Simulation summary

crystal  system  method  remark  result
amorphous InGaZnO4 with a low mass density of 5.53 g cm⁻³  O atom (bonded to 2 In and 2 Ga; 3.30 Å from the defect) at interstitial H (charge -1; as H on metal; nearest metals In at 1.8 Å, In at 2.1 Å, Zn at 2.9 Å, In at 3.4 Å and In at 3.5 Å)  LAK on r²SCAN geometries  such values missed their lab check; a learned potential made the glass; usually not the lowest form at this charge  C_Q(¹⁷O) 2.54 MHz
a-InGaO (In:Ga = 3:1)  O atom (bonded to 4 In; 3.27 Å from the defect) at an O vacancy holding two H (charge 0; as two H on metals; the missing O was bonded to 3 In; nearest metals In at 1.9 Å, In at 2.1 Å, In at 2.1 Å, In at 3.7 Å and In at 3.7 Å)  r²SCAN  such values missed their lab check; a learned potential made the glass  C_Q(¹⁷O) -0.89 MHz; ηQ 0.40
a-InZnO (In:Zn = 1:3)  O atom (bonded to 4 Zn; 4.00 Å from the defect) at interstitial H (charge +1; as a hydroxyl; nearest metals Zn at 2.4 Å, Zn at 2.5 Å, Zn at 2.6 Å, In at 2.7 Å and Zn at 2.8 Å)  r²SCAN  such values missed their lab check; a learned potential made the glass; includes a lasting rearrangement of the glass  C_Q(¹⁷O) 3.02 MHz; ηQ 0.64
amorphous multicomponent oxide with In, Ga and Zn cations in a mole ratio of 1:4:1  O atom (bonded to 3 Ga; 3.00 Å from the defect) at an O vacancy holding one H (charge +1; as H on metal; the missing O was bonded to 3 Ga; nearest metals Ga at 1.8 Å, Ga at 2.3 Å, Ga at 2.8 Å, Ga at 3.0 Å and Ga at 3.1 Å)  HSE06 on r²SCAN geometries  such values missed their lab check; a learned potential made the glass  C_Q(¹⁷O) 5.80 MHz
a-InGaO (In:Ga = 1:2)  O atom (bonded to 2 In and 2 Ga; 2.71 Å from the defect) at an O vacancy holding one H (charge +1; as H on metal; the missing O was bonded to 1 In and 3 Ga; nearest metals Ga at 2.1 Å, Ga at 2.1 Å, In at 2.2 Å, Ga at 2.4 Å and Ga at 3.2 Å)  r²SCAN  such values missed their lab check; a learned potential made the glass  C_Q(¹⁷O) 1.66 MHz; ηQ 0.15
a-GaZnO (Ga:Zn = 1:5)  O atom (bonded to 1 Ga and 3 Zn; 2.99 Å from the defect) at an O vacancy (charge 0; the missing O was bonded to 2 Ga and 1 Zn; nearest metals Ga at 1.4 Å, Ga at 1.6 Å, Zn at 1.7 Å, Zn at 3.3 Å and Zn at 3.4 Å)  r²SCAN  such values missed their lab check; a learned potential made the glass; the sign means little, as η is near 1  C_Q(¹⁷O) -1.80 MHz; ηQ 0.90
amorphous multicomponent oxide with In, Ga and Zn cations in a mole ratio of 4:2:3  O atom (bonded to 2 In, 1 Ga and 1 Zn at 1.84 to 2.61 Å), non-defective cell, melt-quench realization 2  HSE06 on r²SCAN geometries  such values missed their lab check; a learned potential made the glass  C_Q(¹⁷O) 3.95 MHz
a-GaZnO (Ga:Zn = 5:1)  O atom (neighbours Ga at 1.93 Å (which has 5 O), Ga at 1.93 Å (4 O), Ga at 2.00 Å (5 O); 2.69 Å from the defect) at an O vacancy holding one H (charge +1; as H on metal; the missing O was bonded to 3 Ga; nearest metals Ga at 1.8 Å, Ga at 2.2 Å, Ga at 2.4 Å, Ga at 3.3 Å and Ga at 3.5 Å)  r²SCAN  such values missed their lab check; a learned potential made the glass  C_Q(¹⁷O) 5.14 MHz; ηQ 0.30
a-InZnO (In:Zn = 1:1)  O atom (bonded to 2 In and 2 Zn; 3.35 Å from the defect) at interstitial H (charge -1; as a hydroxyl; nearest metals In at 2.6 Å, Zn at 2.6 Å, In at 2.6 Å, Zn at 2.7 Å and In at 2.9 Å)  HSE06 on r²SCAN geometries  such values missed their lab check; a learned potential made the glass; it may ionize in a larger cell; metals trap two of the electrons, and in HSE06 such forms are almost never as stable as charge +1; the sign means little, as η is near 1  C_Q(¹⁷O) -1.28 MHz
amorphous multicomponent oxide with In, Ga and Zn cations in a mole ratio of 1:3:2  O atom (bonded to 3 Ga and 1 Zn at 1.85 to 2.12 Å), non-defective cell, melt-quench realization 3  r²SCAN  such values missed their lab check; a learned potential made the glass  C_Q(¹⁷O) 2.69 MHz; ηQ 0.68
a-InGaO (In:Ga = 1:1)  O atom (bonded to 2 In and 1 Ga; 2.74 Å from the defect) at interstitial H (charge -1; as H on metal; nearest metals Ga at 1.6 Å, Ga at 2.5 Å, Ga at 2.5 Å, In at 2.9 Å and Ga at 3.2 Å)  LAK on r²SCAN geometries  such values missed their lab check; a learned potential made the glass; usually not the lowest form at this charge  C_Q(¹⁷O) 4.33 MHz
amorphous multicomponent oxide with In, Ga and Zn cations in a mole ratio of 5:1:3  O atom (bonded to 2 In and 2 Zn at 1.92 to 2.21 Å), non-defective cell, melt-quench realization 1  HSE06 on r²SCAN geometries  such values missed their lab check; a learned potential made the glass  C_Q(¹⁷O) 1.30 MHz
amorphous In-Ga-Zn oxide (In:Ga:Zn = 3:1:2)  O atom (bonded to 1 In and 3 Zn; 3.16 Å from the defect) at interstitial H (charge -1; as a hydroxyl; nearest metals Zn at 2.5 Å, Ga at 2.6 Å, Zn at 2.6 Å, Zn at 2.6 Å and In at 2.7 Å)  r²SCAN  such values missed their lab check; a learned potential made the glass; it may ionize in a larger cell; metals trap two of the electrons, and in HSE06 such forms are almost never as stable as charge +1; includes a lasting rearrangement of the glass  C_Q(¹⁷O) -1.55 MHz; ηQ 0.55
amorphous multicomponent oxide with In, Ga and Zn cations in a mole ratio of 2:3:1  O atom (bonded to 1 In and 2 Ga at 1.86 to 2.15 Å), non-defective cell, melt-quench realization 2  LAK on r²SCAN geometries  such values missed their lab check; a learned potential made the glass  C_Q(¹⁷O) 4.72 MHz
amorphous multicomponent oxide with In, Ga and Zn cations in a mole ratio of 2:1:1  O atom (bonded to 2 In and 2 Zn; 3.76 Å from the defect) at interstitial H (charge -1; as a hydroxyl; nearest metals Ga at 2.4 Å, In at 2.7 Å, In at 2.9 Å, Zn at 2.9 Å and In at 3.1 Å)  LAK on r²SCAN geometries  such values missed their lab check; a learned potential made the glass; the structure isn't a minimum in HSE06; it may ionize in a larger cell; metals trap two of the electrons, and in HSE06 such forms are almost never as stable as charge +1; includes a lasting rearrangement of the glass  C_Q(¹⁷O) 1.81 MHz
amorphous multicomponent oxide with In, Ga and Zn cations in a mole ratio of 2:2:1  O atom (bonded to 1 In, 2 Ga and 1 Zn at 1.88 to 2.29 Å), non-defective cell, melt-quench realization 7  LAK on r²SCAN geometries  such values missed their lab check; a learned potential made the glass  C_Q(¹⁷O) -2.81 MHz
amorphous In-Ga-Zn oxide (In:Ga:Zn = 1:2:1)  O atom (bonded to 2 Ga and 1 Zn; 3.64 Å from the defect) at interstitial H (charge -1; as H on metal; nearest metals Zn at 1.5 Å, Ga at 2.1 Å, In at 3.3 Å, Zn at 3.4 Å and Ga at 3.5 Å)  LAK on r²SCAN geometries  such values missed their lab check; a learned potential made the glass; usually not the lowest form at this charge; includes a lasting rearrangement of the glass  C_Q(¹⁷O) 5.41 MHz
amorphous In-Zn oxide (In:Zn = 1:5)  O atom (bonded to 4 Zn at 1.93 to 1.99 Å), defect-free, quenched sample 2  r²SCAN  such values missed their lab check; a learned potential made the glass  C_Q(¹⁷O) 1.58 MHz; ηQ 0.79
non-crystalline In2O3  O atom (bonded to 4 In at 2.09 to 2.32 Å) (the lower in coupling of 2 such), non-defective cell, melt-quench realization 2  r²SCAN  such values missed their lab check; a learned potential made the glass  C_Q(¹⁷O) -2.02 MHz; ηQ 0.32
a-InGaO (In:Ga = 1:5)  O atom (bonded to 1 In and 2 Ga; to 2 In and 2 Ga without the defect; 2.40 Å from the defect) at an O vacancy holding two H (charge +2; as one H on metal and a hydroxyl; the missing O was bonded to 1 In and 3 Ga; nearest metals Ga at 1.9 Å, Ga at 2.2 Å, Ga at 2.3 Å, In at 2.5 Å and Ga at 3.6 Å)  LAK on r²SCAN geometries  such values missed their lab check; a learned potential made the glass; the sign means little, as η is near 1  C_Q(¹⁷O) -3.03 MHz
a-InGaO (In:Ga = 2:1)  O atom (bonded to 2 In and 1 Ga; 2.62 Å from the defect) at an O vacancy (charge +2; the missing O was bonded to 2 In and 2 Ga; nearest metals Ga at 2.2 Å, In at 2.6 Å, In at 2.7 Å, Ga at 2.7 Å and Ga at 3.4 Å)  HSE06 on r²SCAN geometries  such values missed their lab check; a learned potential made the glass  C_Q(¹⁷O) 6.00 MHz